DFT results

rhombohedral zirconium gallium carbide (Zr₂GaC) [R3̄m, rhombohedral] / DFT-PBEsol / enthalpy of formation -0.80 eV/atom
monoclinic CsKNa₂TeSe [Pm, monoclinic] / DFT-PBEsol / enthalpy of formation -1.03 eV/atom
trigonal lanthanum zinc arsenide (LaZn₂As₂) [P3̄m1, trigonal] / SevenNet-0 (machine-learned potential) / enthalpy of formation -0.77 eV/atom
Ca4Mg2As2BiSb [Cm] / DFT (LDA) (remark: doubtful: it includes the strain energy of another functional's geometry) / enthalpy of formation -1.01 eV/atom
tetragonal intermetallic HfPd₂Ag [P4/mmm, tetragonal] / DFT (r2SCAN) / enthalpy of formation -0.58 eV/atom
Sr2Ca2Si3GeN4 [Pm] / hybrid DFT (HSE06) (remark: doubtful: it includes the strain energy of another functional's geometry) / enthalpy of formation -0.66 eV/atom
tetragonal Tl₂CdGeSe₄ [I4̄2m, tetragonal] / rev-vdW-DF2 / enthalpy of formation -0.43 eV/atom
YScSb2 [Pmmn] / hybrid DFT (HSE06) (remark: doubtful: it includes the strain energy of another functional's geometry) / enthalpy of formation -1.26 eV/atom
monoclinic indium aluminum sulfide (InAlS₃) [C2/m, monoclinic], two-dimensional crystal, 1 layer / rVV10 / enthalpy of formation -0.82 eV/atom
Ni3Cu2Ga [Cmmm] / r²SCAN+rVV10 / enthalpy of formation -0.15 eV/atom
monoclinic InGa₅Al₄P₆Sb₄ [C2, monoclinic] / SevenNet-0+D3(BJ) (machine-learned potential) / enthalpy of formation -0.26 eV/atom
tetragonal intermetallic Cu₃AuLi₁₆ [I4/m, tetragonal] / hybrid DFT (HSE06) (remark: doubtful: it includes the strain energy of another functional's geometry) / enthalpy of formation -0.06 eV/atom
tetragonal Sr₂SbBr [I4₁/amd, tetragonal] / SevenNet-0 (machine-learned potential) / enthalpy of formation -1.50 eV/atom
tetragonal BaGeAs₂ [I4̄2d, tetragonal] / DFT (r2SCAN) / enthalpy of formation -0.72 eV/atom
Ni8CuAu [C2/m] / DFT-PBEsol (remark: doubtful: it relaxed to a cell whose proportions differ from the given one's by over 8%) / enthalpy of formation 0.05 eV/atom
monoclinic In₈Ga₄Sb₅P₇ [C2, monoclinic] / DFT-PBEsol / enthalpy of formation -0.14 eV/atom
tetragonal intermetallic V₂Co₂Zn [P4/mbm, tetragonal] / BEEF-vdW (remark: doubtful: it includes the strain energy of another functional's geometry) / enthalpy of formation -0.06 eV/atom
trigonal intermetallic Nb₅Mo₄ [P3̄m1, trigonal] / r²SCAN+SOC (remark: doubtful: it includes the strain energy of another functional's geometry) / enthalpy of formation -0.13 eV/atom
orthorhombic Ca₅Ir₃S₄O₈ [Amm2, orthorhombic] / DFT-PBEsol / enthalpy of formation -1.58 eV/atom
tetragonal intermetallic UBi₂ [P4/nmm, tetragonal] / DFT (r2SCAN) (remark: not the ground state; doubtful: it includes the strain energy of another functional's geometry) / enthalpy of formation -0.21 eV/atom [experiment: formation enthalpy -102 kJ/mol, or -0.354 eV/atom (298 K)]
rhombohedral Pd₄SeS₇ [R3, rhombohedral] / MACE-MPA-0 (machine-learned potential) / enthalpy of formation -0.20 eV/atom
monoclinic Sn₂Si₅C [Pm, monoclinic] / DFT (r2SCAN) / enthalpy of formation 0.33 eV/atom
monoclinic MgHgZn₆SeSTe₆ [Cm, monoclinic] / N12 / enthalpy of formation -0.46 eV/atom
monoclinic CsAsF₄ [C2, monoclinic] / r²SCAN+SOC (remark: doubtful: it includes the strain energy of another functional's geometry) / enthalpy of formation -2.58 eV/atom